Calculated properties

vitreous CaMgSi2O6, reaction Ca-O + H2O → Ca-OH + H-O of one molecule with one Ca-O bond, at one 2.45 Å bond picked for a low transition state and for a low product, with the attacked Ca bonded to 5 O, and the leaving O to 1 Si, 1 Mg and 1 Ca at angles of 98° and 137° to the bond / r2SCAN+rVV10 (remark: a learned potential made the glass; other bonds change too; rough, as the saddle's unstable mode wasn't resolved) / ZPE of the transition state minus that of the free gas and the empty glass: 0.07 eV
amorphous Nb2O5, reaction Nb-O + H2O → Nb-OH + H-O of one molecule with one Nb-O bond, at one 2 Å bond picked as typical, with the attacked Nb bonded to 6 O, and the leaving O to 2 Nb at an angle of 163° to the bond / r2SCAN+rVV10 (remark: a learned potential made the glass; other bonds change too; rough, as the saddle's unstable mode wasn't resolved; the attacked bond doesn't fully break) / ZPE of the transition state minus that of the free gas and the empty glass: 0.08 eV
amorphous Si2N2O, reaction Si-N + HBr → Si-Br + H-N of one molecule with one Si-N bond, at one 1.75 Å bond picked as typical, with the attacked Si bonded to 2 O and 2 N, and the leaving N to 3 Si at angles of 131° and 132° to the bond / r2SCAN+rVV10 (remark: a learned potential made the glass; rough, as the saddle's unstable mode wasn't resolved) / ZPE of the transition state minus that of the free gas and the empty glass: 0.11 eV
normal-density amorphous SiO2 generated by bond switching, reaction Si-O + NH3 → Si-NH2 + H-O of one molecule with one Si-O bond, scission of a representative 1.61 Å bond, with 4 O around the attacked silicon and 2 Si subtending 146° at the leaving oxygen / r2SCAN+rVV10 (remark: the glass is a bond-switching model) / ZPE of the transition state minus that of the free gas and the empty glass: 0.01 eV
organosilicate glass (SiCOH) with 25% of its bridges as Si-CH2-Si (Si32C16O48H32 model), reaction Si-O + HBr → Si-Br + H-O of one molecule with one Si-O bond, scission of a representative 1.62 Å bond, with 4 O around the attacked silicon and 2 Si subtending 144° at the leaving oxygen / r2SCAN+rVV10 (remark: the glass is a bond-switching model; the attacked bond doesn't fully break) / ZPE of the transition state minus that of the free gas and the empty glass: 0.12 eV / zero-point energy correction to the reaction energy (relative to the free gas and the empty glass): 0.15 eV
vitreous Sc2O3, reaction Sc-O + H2O → Sc-OH + H-O of one molecule with one Sc-O bond, for cleavage of one 2.02 Å bond selected for a low transition-state energy, where the attacked Sc has 6 O neighbors and the departing O has 3 Sc neighbors, with angles of 98° and 123° to the bond at that O / r2SCAN+rVV10 (remark: a learned potential made the glass; other bonds change too; the attacked bond doesn't fully break) / ZPE of the transition state minus that of the free gas and the empty glass: 0.02 eV / zero-point energy correction to the reaction energy (relative to the free gas and the empty glass): 0.14 eV
clean Ge(001)-2×1, reaction AsH3(g) → AsH2* + H* (dissociative adsorption; AsH2 goes to the Ga atom and H to the Ge atom) at the two atoms of one dimer (bare Ge and bare Ga), 2.56 nm² cell / r2SCAN+rVV10 / ZPE(TS) − ZPE(separated reactants): -0.05 eV / zero-point energy correction to the reaction energy from the separated reactants to the product: 0.03 eV
amorphous Si28B24N54C8H10 cell representing SiBCN with 8 at.% H, reaction Si-N + H2 → Si-H + H-N of one molecule with one Si-N bond, at one 1.9 Å bond picked for a low product, with the attacked Si bonded to 3 N and 1 C, and the leaving N to 1 B and 2 Si at angles of 103° and 154° to the bond / r2SCAN+rVV10 (remark: the glass is a bond-switching model; other bonds change too; this glass's gap and easiest reactions may be those of defects; rough, as the saddle's unstable mode wasn't resolved) / ZPE of the transition state minus that of the free gas and the empty glass: 0.16 eV
Si(111) terminated with one F per outermost Si atom, etch step (*Si)3SiF + FNO(g) → (*Si)2SiF2 + *Si(NO) (FNO breaking the Si-Si back bond), 1.15 nm^2 surface supercell / r2SCAN+rVV10 (remark: a structure isn't fully relaxed) / ΔZPE of the transition state relative to the separated reactants: 0.00 eV
amorphous Si40O40N18C10H14 cell representing SiOCN with 11 at.% H, reaction Si-N + HCl → Si-Cl + H-N of one molecule with one Si-N bond, for one typical Si–N bond of length 1.81 Å, Si bound to 2 O and 2 N, departing N bound to 3 Si, Si–N–Si angles of 106° and 127° to this bond / r2SCAN+rVV10 (remark: the glass is a bond-switching model; rough, as the saddle's unstable mode wasn't resolved) / ZPE of the transition state minus that of the free gas and the empty glass: 0.12 eV
hydrogenated amorphous silicon carbonitride (a-SiCN:H, 39 at.% H, Si36N22C28H54 cell), reaction Si-N + HF → Si-F + H-N of one molecule with one Si-N bond, one representative scissile bond of 1.77 Å making angles of 113° and 119° at N, first shells: 1 N and 3 C around the attacked Si, 3 Si around the leaving N / r2SCAN+rVV10 (remark: the glass is a bond-switching model; the highest of 2 saddles) / ZPE of the transition state minus that of the free gas and the empty glass: 0.04 eV
hydrogenated amorphous silicon carbonitride (a-SiCN:H, 21 at.% H, Si46N32C26H28 cell), reaction Si-H + NH3 → Si-NH2 + H2 of one molecule with one Si-H bond, for a representative 1.47 Å bond between the Si under attack (bound to 1 H, 2 N, 1 C) and the leaving-group H (bound to 1 Si) / r2SCAN+rVV10 (remark: the glass is a bond-switching model; other bonds change too; this glass's gap and easiest reactions may be those of defects; the highest of 2 saddles) / ZPE of the transition state minus that of the free gas and the empty glass: 0.11 eV
a-SiC:H (42 at.% H, Si40C44H60), reaction Si-H + H2 → Si-H + H2 of one molecule with one Si-H bond, one bond (1.48 Å) selected as representative, nearest neighbors of the attacked Si: H 1.48 Å, C 1.84 Å, C 1.88 Å, C 1.95 Å, leaving H bonded to 1 Si / r2SCAN+rVV10 (remark: the glass is a bond-switching model; other bonds change too) / ZPE of the transition state minus that of the free gas and the empty glass: 0.11 eV
organosilicate glass (SiCOH) with CH3/Si = 1/3 (Si30C10O55H30 model), reaction Si-O + H2O → Si-OH + H-O of one molecule with one Si-O bond, scission of a representative 1.6 Å bond, with 4 O around the attacked silicon and 2 Si subtending 164° at the leaving oxygen / r2SCAN+rVV10 (remark: the glass is a bond-switching model; a higher saddle may lie on the way) / ZPE of the transition state minus that of the free gas and the empty glass: 0.06 eV
vitreous Zr2Al2O7, reaction Al-O + H2O → Al-OH + H-O of one molecule with one Al-O bond, scission of one typical 1.81 Å bond, first shell of attacked Al: 5 O, of departing O: 1 Al + 2 Zr, O-centered angles involving this bond 112° and 133° / r2SCAN+rVV10 (remark: a learned potential made the glass; other bonds change too; rough, as the saddle's unstable mode wasn't resolved; the attacked bond doesn't fully break; a higher saddle may lie on the way) / ZPE of the transition state minus that of the free gas and the empty glass: 0.07 eV
bare W(110) surface, reaction C5H14NSi* + NH3 → SiMe3(NMe2) + NH2* at a full inhibitor layer of (dimethylamino)trimethylsilane (bound by SiMe3(NMe2) → SiC5H14N* + ½ H2; 2.0 per nm²), simulation cell cross-section 1.48 nm² / r2SCAN+rVV10 / ΔZPE‡ relative to the separated reactants: -0.02 eV
vitreous Hf2Si2O5N2, reaction Hf-O + H2O → Hf-OH + H-O of one molecule with one Hf-O bond, for a single Hf–O bond of 2.11 Å chosen as representative, the attacked Hf having 4 O and 2 N nearest neighbours and the leaving O having 1 Si and 2 Hf, at 97° and 100° to the bond / r2SCAN+rVV10 (remark: a learned potential made the glass; other bonds change too; rough, as the saddle's unstable mode wasn't resolved; the attacked bond doesn't fully break; a higher saddle may lie on the way) / ZPE of the transition state minus that of the free gas and the empty glass: 0.06 eV
vitreous ZrO2, reaction Zr-O + NH3 → Zr-NH2 + H-O of one molecule with one Zr-O bond, for cleavage of one 2.02 Å bond selected for a low transition-state energy, where the attacked Zr has 6 O neighbors and the departing O has 3 Zr neighbors, with angles of 130° and 132° to the bond at that O / r2SCAN+rVV10 (remark: a learned potential made the glass; other bonds change too; the attacked bond doesn't fully break) / ZPE of the transition state minus that of the free gas and the empty glass: 0.00 eV / zero-point energy correction to the reaction energy (relative to the free gas and the empty glass): 0.11 eV
non-crystalline sp² BN, reaction B-N + HF → B-F + H-N of one molecule with one B-N bond, for cleavage of one 1.46 Å bond selected for a low transition-state energy, where the attacked B has 3 N neighbors and the departing N has 3 B neighbors, with angles of 95° and 139° to the bond at that N / r2SCAN+rVV10 (remark: the glass is a bond-switching model; the highest of 2 saddles; rough, as the saddle's unstable mode wasn't resolved) / ZPE of the transition state minus that of the free gas and the empty glass: 0.00 eV
porous methylated silica glass (SiCOH) containing two CH3 groups per three Si (modeled by Si27C18O45H54), reaction Si-O + NH3 → Si-NH2 + H-O of one molecule with one Si-O bond, scission of a representative 1.63 Å bond, with 4 O around the attacked silicon and 2 Si subtending 137° at the leaving oxygen / r2SCAN+rVV10 (remark: the glass is a bond-switching model; rough, as the saddle's unstable mode wasn't resolved) / ZPE of the transition state minus that of the free gas and the empty glass: 0.12 eV
glassy SiO_x at x = 1.75 (Si40O70 structural model), reaction Si-Si + H2O → Si-OH + H-Si of one molecule with one Si-Si bond, at one 2.29 Å bond picked for a low transition state and as typical, with the attacked Si bonded to 3 O and 1 Si, and the leaving Si to 3 O and 1 Si at angles of 100°, 109° and 120° to the bond / r2SCAN+rVV10 (remark: the glass is a bond-switching model; other bonds change too) / ZPE of the transition state minus that of the free gas and the empty glass: -0.02 eV
wurtzite CoO(0001) with 5.7 bridging OH per nm² (a model of cobalt's native oxide), reaction C6H6N* + H2O → aniline + OH* at a full inhibitor layer of aniline (bound by aniline + OH* → C6H6N* + H2O; 3.6 per nm²), 1.40 nm² cell / r2SCAN+rVV10 / ΔZPE‡ relative to the separated reactants: 0.03 eV
amorphous HfSiO4, reaction Hf-O + H2 → Hf-H + H-O of one molecule with one Hf-O bond, at one 2.07 Å bond picked as typical, with the attacked Hf bonded to 6 O, and the leaving O to 1 Si and 2 Hf at angles of 100° and 141° to the bond / r2SCAN+rVV10 (remark: a learned potential made the glass; rough, as the saddle's unstable mode wasn't resolved; the attacked bond doesn't fully break) / ZPE of the transition state minus that of the free gas and the empty glass: 0.22 eV
OH-terminated amorphous Al2O3 (7.2 OH nm⁻²), reaction C2H2N3* + H2 → triazole + H* at a full inhibitor layer of 1,2,4-triazole (bound by triazole + OH* → C2H2N3* + H2O; 2.7 per nm²), simulation cell cross-section 1.11 nm² / r2SCAN+rVV10 (remark: one patch of a glass that a learned potential made; the slab has a lower form) / ΔZPE‡ relative to the separated reactants: 0.11 eV
H/O/TiN(111) with a full O layer on the next-layer N sites and an H:O ratio of 1:3, H sitting on O, reaction OH* + H2 → H* + H2O, simulation cell cross-section 0.93 nm² / r2SCAN+rVV10 / ΔZPE‡ relative to the separated reactants: 0.14 eV
amorphous MoO3 with 4.1 OH per nm² (a model of molybdenum's native oxide), reaction C3H9OSi* + H2O → C3H10OSi + OH* at a full inhibitor layer of (dimethylamino)trimethylsilane (bound by SiMe3(NMe2) + H* → SiC3H9* + C2H7N; 2.7 per nm²), 1.46 nm² cell / r2SCAN+rVV10 (remark: one patch of a glass that a learned potential made) / ΔZPE‡ relative to the separated reactants: 0.02 eV
vitreous Al3O3N, reaction Al-N + H2O → Al-OH + H-N of one molecule with one Al-N bond, one representative site: d(Al–N) = 1.78 Å, attacked Al neighbors 2 O + 2 N, leaving N neighbors 4 Al, ∠Al–N–Al = 94°, 110°, 116° from this bond / r2SCAN+rVV10 (remark: a learned potential made the glass; other bonds change too; rough, as the saddle's unstable mode wasn't resolved; the attacked bond doesn't fully break; a higher saddle may lie on the way) / ZPE of the transition state minus that of the free gas and the empty glass: 0.13 eV
amorphous AlOF, ligand transfer F* + AlCl(CH3)2 → CH3* + AlFCl(CH3), which hands CH3 to a top Al atom (originally bonded to 4 F and 2 O), 1.39 nm² cell / r2SCAN+rVV10 (remark: one site of one small amorphous model; the starting site has a lower form) / ΔZPE of the transition state relative to the separated reactants: 0.07 eV / ZPE correction to the reaction energy (separated reactants → separated products): 0.04 eV
vitreous Si3N4, reaction Si-N + NH3 → Si-NH2 + H-N of one molecule with one Si-N bond, one representative bond, d(Si–N) = 1.74 Å, forming ∠Si–N–Si = 118° and 124°, attacked Si bound to 4 N, leaving N to 3 Si / r2SCAN+rVV10 (remark: a learned potential made the glass; other bonds change too; the highest of 2 saddles; the attacked bond doesn't fully break; a higher saddle may lie on the way) / ZPE of the transition state minus that of the free gas and the empty glass: 0.08 eV
SiN:H (amorphous, H content 20 at.%, model Si44N62H26), reaction Si-H + HBr → Si-Br + H2 of one molecule with one Si-H bond, one representative bond, length 1.48 Å, reacting Si center with 2 H and 2 N neighbors, departing H with 1 Si / r2SCAN+rVV10 (remark: the glass is a bond-switching model; other bonds change too) / ZPE of the transition state minus that of the free gas and the empty glass: 0.03 eV
silicon oxycarbide (amorphous, 9 at% C, 0 at% H, model formula Si42C10O64), reaction Si-O + NH3 → Si-NH2 + H-O of one molecule with one Si-O bond, scission of a representative 1.61 Å bond, with 4 O around the attacked silicon and 2 Si subtending 129° at the leaving oxygen / r2SCAN+rVV10 (remark: the glass is a bond-switching model; the attacked bond doesn't fully break) / ZPE of the transition state minus that of the free gas and the empty glass: 0.01 eV / zero-point energy correction to the reaction energy (relative to the free gas and the empty glass): 0.10 eV
a-SiO2 (1 OH per 6 Si, Si36O75H6 supercell), reaction Si-O + HF → Si-F + H-O of one molecule with one Si-O bond, scission of a representative 1.61 Å bond, with 4 O around the attacked silicon and 2 Si subtending 156° at the leaving oxygen / r2SCAN+rVV10 (remark: the glass is a bond-switching model; rough, as the saddle's unstable mode wasn't resolved; the attacked bond doesn't fully break) / ZPE of the transition state minus that of the free gas and the empty glass: 0.05 eV